First-principles data

Task: estimate the hybrid DFT (HSE06) result for beryllium monosulfide (BeS) in Imm2.
Answer: calculated least direct gap 3.14 eV

Q: What does AMSET without the carriers' screening of phonons (r²SCAN's bands fitted to HSE06's, with spin-orbit coupling) give for ZrAuAl in F-43m (temperature: 900, bands: hse06, carriers: holes, doping: 19)?
A: The mobility of holes at 900 K by AMSET is 43 cm²/(V s), the mobility of holes at 900 K by AMSET along the second-best axis is 43 cm²/(V s), the share of polar phonons in the pure crystal's scattering of holes at 900 K is 67 %, the rate at which polar phonons scatter holes in the pure crystal at 900 K is 31.5 per ps, the mobility with 10¹⁹ holes per cm³ at 900 K by AMSET is 35 cm²/(V s) and the conductivity with 10¹⁹ holes per cm³ at 900 K by AMSET is 61 S/cm.

Task: estimate the r²SCAN+rVV10 result for K2TlSb in Fm-3m.
Answer: bulk modulus 21 GPa

Task: estimate the hybrid DFT (HSE06) result for In4SbP3 in P-4m2.
Answer: calculated least direct gap 0.71 eV

Q: What does DFT (r2SCAN) give for NiAs-type baria?
A: The calculated band gap is 2.9 eV.
As measured, BaO (phase not stated) has a band gap of 3.98 eV (2 K, direct, at X).

Task: estimate the r²SCAN+rVV10 result for tin(II) sulfate (SnSO4) in P-1.
Answer: net moment 0.0 μB per atom

Task: estimate the r²SCAN+U result for NaBiFeTaO6 in R3.
Answer: energy of formation -2.2 eV per atom

Q: What does hybrid DFT (HSE06) give for AgCd4P11 in F-43m?
A: The calculated band gap is 0.7 eV.

Task: estimate the hybrid DFT (HSE06) result for Tl2SrF4 in I4/mmm.
Answer: complexity factor of the holes in HSE06 5.3, hole mass in HSE06, in the lightest direction 0.93 mₑ, hole mass in HSE06, in the heaviest direction 2.96 mₑ, least vertical distance from the holes' band to the next, near its edge, in HSE06 1.64 eV, assured complexity factor of the holes in HSE06 5.3 and assured density-of-states mass of the holes in HSE06 5.20 mₑ

Task: estimate the r²SCAN+rVV10 result for YSc2Au3Sb4 in I-42d (temperature: 300).
Answer: lattice thermal conductivity in its best direction at 300 K by the Boltzmann equation in r2SCAN 1.05 W/(m K), mean lattice thermal conductivity with one isotope of each element at 300 K by the Boltzmann equation in r2SCAN 1.03 W/(m K), share of the heat-carrying phonons' scattering that is by four-phonon collisions at 300 K by the Boltzmann equation in r2SCAN 11.0 %, free path beyond which half of the heat is carried at 300 K by the Boltzmann equation in r2SCAN 44.7 nm, lattice thermal conductivity along a at 300 K by the Boltzmann equation in r2SCAN 1.05 W/(m K) and lattice thermal conductivity along b at 300 K by the Boltzmann equation in r2SCAN 1.05 W/(m K)

Task: estimate the DFT (PBEsol) result for Hf4Si3AsTe4 in P-42m.
Answer: net moment 0.0 μB per atom

Task: estimate the DFT (r2SCAN) result for Y2AlTeSeBr3Cl2 in Pcc2.
Answer: energy of formation -1.9 eV per atom